r2SCAN meta-GGA gives Sn substituting for Ga in NbCr4Ga in F-43m (1 in 4) a substitutional energy of 0.28 eV.
GGA-PBEsol gives a substitutional cadmium impurity at the indium site (Cd_In) (next to 2 P and 2 Sb) in Ga3In2P2Sb3 in Cm (1 in 6) (remark: doubtful) a substitutional energy of 0.23 eV.
r2SCAN+SOC predicts that Hf substituting for Sn in Ti3Sn in Pm-3m (1 in 8) has a substitutional energy of 1.51 eV.
AM05 gives a substitutional mercury impurity at the indium site (Hg_In) in 3R-silver indium oxide (1 in 7) (remark: doubtful: it includes the strain energy of another functional's geometry) a substitutional energy of 4.18 eV.
GGA-PBEsol predicts that a substitutional hydrogen impurity at the oxygen site (H_O) (site 4 of 4) in andalusite (Al2SiO5) (1 in 20) has a substitutional energy of 7.21 eV.
HSE06 hybrid DFT predicts that a substitutional manganese impurity at the niobium site (Mn_Nb) (6-fold site) in niobium silicide (Nb3Si2) in P4/mbm (1 in 18) has a substitutional energy of 1.53 eV.
r2SCAN+rVV10 gives a substitutional hydrogen impurity at the oxygen site (H_O) in zirconium(IV) silicate (ZrSiO4) in I41/amd (1 in 24) a substitutional energy of 6.87 eV.
BEEF-vdW predicts that a substitutional nickel impurity at the arsenic site (Ni_As) (site 1 of 2) in Sc4As3Te in P63/mmc (1 in 18) (remark: doubtful: it includes the strain energy of another functional's geometry) has a substitutional energy of 3.17 eV.
HSE06 hybrid DFT gives a substitutional silicon impurity at the bismuth site (Si_Bi) in barium indium bismuth phosphide (Ba2In2Bi2P) in C2/m (1 in 8) (remark: doubtful) a substitutional energy of 1.25 eV.
r2SCAN meta-GGA gives a substitutional silicon impurity at the tin site (Si_Sn) in Co-Ga-Sn compound Co4Ga3Sn in R-3m (1 in 4) (remark: doubtful) a substitutional energy of -1.40 eV.
r2SCAN+D3(BJ) predicts that Ir substituting for Bi (site 2 of 2) in rhombohedral BaBiO3 in R-3 (1 in 8) has a substitutional energy of 1.14 eV.
SG4 predicts that a substitutional selenium impurity at the carbon site (Se_C) in titanium aluminum carbide (Ti3AlC) in R-3m (1 in 7) (remark: doubtful: it includes the strain energy of another functional's geometry) has a substitutional energy of 2.83 eV.
HSE06 hybrid DFT gives a substitutional cadmium impurity at the gallium site (Cd_Ga) (site 1 of 3) in gallium aluminum antimonide (Ga5Al2Sb7) in P1 (1 in 10) a substitutional energy of 0.89 eV.
TM gives a substitutional mercury impurity at the aluminum site (Hg_Al) (13-fold site) in Ti-Ir-Al compound Ti6Ir7Al16 in Fm-3m (1 in 16) (remark: doubtful: it includes the strain energy of another functional's geometry) a substitutional energy of 2.17 eV.
GGA-PBEsol predicts that a substitutional selenium impurity at the nitrogen site (Se_N) in AgCNS in Pnnm (1 in 8) has a substitutional energy of 2.00 eV.
r2SCAN+rVV10 gives a substitutional aluminum impurity at the gallium site (Al_Ga) (site 2 of 7) in ordered In0.125Ga0.875N in Pm (1 in 14) a substitutional energy of -1.87 eV.
PET-OMat-S (machine-learned potential) predicts that a substitutional tellurium impurity at the phosphorus site (Te_P) in GaIn3PSb3 in R3m (1 in 4) has a substitutional energy of -0.42 eV.
SevenNet-0 (machine-learned potential) gives Ge substituting for As (site 1 of 2) in Sc6P2As3Sb in P-1 (1 in 9) a substitutional energy of 1.23 eV.
r2SCAN+SOC gives a substitutional platinum impurity at the palladium site (Pt_Pd) (11-fold site) in palladium tin germanide (Pd7SnGe2) in Fmmm (1 in 21) (remark: doubtful: it includes the strain energy of another functional's geometry) a substitutional energy of 0.11 eV.
PET-MAD-S 1.6 (machine-learned potential) gives a substitutional lanthanum impurity at the strontium site (La_Sr) in Ba-Sr-Ca compound BaSr4Ca4 in I4/mmm (1 in 12) a substitutional energy of 0.47 eV.
HSE06 hybrid DFT predicts that a substitutional aluminum impurity at the gallium site (Al_Ga) (site 3 of 4) in Ga6PSb5 in Pmm2 (1 in 24) has a substitutional energy of -0.04 eV.
r2SCAN meta-GGA predicts that a substitutional cadmium impurity at the lead site (Cd_Pb) (14-fold site) in Li-Pb compound Li8Pb3 in C2/m (1 in 9) has a substitutional energy of 0.63 eV.
PET-OMat-S (machine-learned potential) gives Sn substituting for Ti in Ba3ScTi2O9 in P-3m1 (1 in 4) a substitutional energy of 4.47 eV.
PET-OMAD-S (machine-learned potential) gives a substitutional zirconium impurity at the calcium site (Zr_Ca) in AlGa2InIrCa in Pmma (1 in 4) a substitutional energy of 0.78 eV.